Formula, Symmetry, Theory, Remark, γ_surf [J m⁻²]
6H-Ru2InBa3O9(10-11) surface, -, r2SCAN, may be polar, 0.98
AlPt9Co4Fe2(001) surface, P4/mmm, r2SCAN, -, 1.98